r2SCAN+rVV10 predicts that BaAg2F5 (C2/m) has an average atomic basin volume of silver from Bader analysis of 15.8 Å³, an average atomic basin volume of barium from Bader analysis of 23.4 Å³ and an average atomic basin volume of fluorine from Bader analysis of 12.7 Å³.